Simulation summary

## Mo₃VTa₂ (No. 123)
PET-OMat-S (machine-learned potential) results
energy of formation: -0.13 eV per atom

## ZnAg₂GeSeS₃ (No. 8)
PET-OMAD-S (machine-learned potential) results
highest zone-centre vibration of the computed cell: 358.8 cm⁻¹
energy of mixing from Ag2ZnGeS4 and Ag2ZnGeSe4 in the I-42m structure: 1.924 meV/atom

## GaBaN (No. 129)
GGA-PBEsol results
calculated band gap: 0.00 eV

## V₃NbIr₄ (No. 139)
HSE results
density of states within about 0.2 eV of the Fermi level: 0.719 states/eV per atom